First-principles data

r²SCAN gives Ga₂AgLa [Pnma] a mean atomic volume of 21 A^3/atom.